Computed values

Ni2CuAl intermetallic [#225] | r2SCAN meta-GGA | Re ε_r at 633 nm wavelength: -6.8 | Im(ε) at 633 nm: 14
magnesium cadmium zinc selenide (MgCd2ZnSe4) [#82] | r²SCAN+rVV10 | m_e*: 0.15 m0
Tl2YP2S7 [#15] | r²SCAN+rVV10 shifted to the HSE06 gap | n(0): 2.40 | high-frequency dielectric constant: 5.77 | refractive index at 589 nm: 2.53 | long-wavelength Δn: 0.106 | birefringence at 589 nm: 0.119 | Abbe no.: 15
barium rhodium indium germanide (BaRhInGe) [#129] | r2SCAN meta-GGA | Bader partial charge averaged over Ba sites: 1.24 e | Bader partial charge averaged over Rh sites: -0.58 e | Bader partial charge averaged over In sites: -0.40 e | Bader partial charge averaged over Ge sites: -0.26 e
Ti4CoGa3 intermetallic [#123] | r2SCAN meta-GGA | (ρλ)_max (worst transport axis): 58.1 ×10⁻¹⁶ Ω m²
CaGd4ON4 [#87] | r2SCAN meta-GGA | mean atomic volume: 15.2 A^3/atom
La2NiRh intermetallic [#225] | r2SCAN meta-GGA | Re ε_r at 633 nm wavelength: 0.26 | Im(ε) at 633 nm: 22
zirconium rhodium germanide (Zr2RhGe) [#26] | r2SCAN meta-GGA | bulk elastic modulus: 146 GPa
Ca2Ag2Au [C2/m] | r2SCAN meta-GGA | 4d orbital population per Ag atom (occupied states): 9.9 | barycentre of the filled part of the Ag 4d band referenced to the Fermi energy: -5.00 eV | 5d orbital population per Au atom (occupied states): 9.8 | barycentre of the filled part of the Au 5d band referenced to the Fermi energy: -4.78 eV
rubidium gadolinium iridium oxide (Rb2GdIrO6) [#225] | HSE06 hybrid DFT | calculated E_gap: 0.00 eV
Rb2CaCd2Te4 [C2/m] | r²SCAN+rVV10 shifted to the HSE06 gap | n(0): 2.40 | high-frequency dielectric constant: 5.74 | refractive index at 589 nm: 2.63 | long-wavelength Δn: 0.077 | birefringence at 589 nm: 0.110 | absorption threshold for vertical transitions at α = 1 μm⁻¹: 2.36 eV
La2PbAt2 [#164] | r²SCAN+rVV10 shifted to the HSE06 gap | refractive index perpendicular to the c axis at 589 nm: 2.17 | n_c(589 nm): 3.22
Sc2PdCuIn4 [Amm2] | r2SCAN meta-GGA | principal EFG component V_zz at the Pd site: 4.26 ×10²¹ V/m² | Pd quadrupolar asymmetry parameter η_Q: 0.37 | magnitude of e²qQ/h at the Pd site: 68.0 MHz | highest ν_NQR(Pd): 19.9 MHz | principal EFG component V_zz at the Cu site: 2.08 ×10²¹ V/m² | Cu quadrupolar asymmetry parameter η_Q: 0.22
lanthanum copper palladium oxide (LaCu3Pd4O12) [#204] | r2SCAN meta-GGA | shear modulus of elasticity: 60.6 GPa | elastic modulus (E): 166 GPa | Poisson's ratio: 0.37 | theoretical density: 7.35 g cm⁻³ | incompressibility K: 208 GPa | universal anisotropic index: 0.02
NiRh2Pt [I-4m2] | r2SCAN meta-GGA | 3d orbital population per Ni atom (occupied states): 8.7 | barycentre of the filled part of the Ni 3d band referenced to the Fermi energy: -2.08 eV | 4d orbital population per Rh atom (occupied states): 8.2 | barycentre of the filled part of the Rh 4d band referenced to the Fermi energy: -3.00 eV | 5d orbital population per Pt atom (occupied states): 8.9 | barycentre of the filled part of the Pt 5d band referenced to the Fermi energy: -3.97 eV
PaPdGeH [#156] | r2SCAN meta-GGA | formation energy relative to the convex hull: 0.0 meV per atom | atomization energy per atom: 4.80 eV atom⁻¹ | theoretical density: 10.93 g cm⁻³ | formation energy with SOC: -0.638 eV atom⁻¹
CrAl6 intermetallic [#63] | r2SCAN meta-GGA | principal EFG component V_zz at the Cr site: -0.92 ×10²¹ V/m² | Cr quadrupolar asymmetry parameter η_Q: 0.20 | magnitude of e²qQ/h at the Cr site: 3.33 MHz | highest ν_NQR(Cr): 1.68 MHz
HgGaSeBr [P3m1] | r²SCAN+rVV10 | 5d orbital population per Hg atom (occupied states): 10 | occupied Hg 5d band centre relative to the VBM: -4.81 eV | 4s orbital population per Ga atom (occupied states): 1.0 | occupied Ga 4s band centre relative to the VBM: -7.85 eV | 4p orbital population per Ga atom (occupied states): 1.7 | 4p orbital population per Se atom (occupied states): 4.4
Ag2In2GeO6 [#12] | r2SCAN meta-GGA | calculated direct band gap deformation potential ∂E_g,dir/∂ln V: -1.21 eV | incompressibility K: 74.8 GPa
SrTi4N6 [Cmcm] | r2SCAN meta-GGA | Ti–N nearest-neighbor distance: 1.88 Å | Sr–N nearest-neighbor distance: 2.49 Å
rubidium cadmium palladium bromide (Rb2Cd2PdBr8) [#12] | r²SCAN+rVV10 | hole effective mass along a direction 8° from [10−1]: 2.9 m0 | hole effective mass along a direction 6° from [101]: 5.4 m0 | m_h* (∥ b): 16 m0
cesium copper tin fluoride (Cs2Cu3SnF12) [#14] | r2SCAN meta-GGA | bulk elastic modulus: 33 GPa
MgCoRhGa intermetallic [#216] | r2SCAN meta-GGA | DOS at E_F: 0.26 per eV per atom
manganese(III) sulfide (Mn2S3) [#12] | HSE06 hybrid DFT | calculated E_gap: 0.00 eV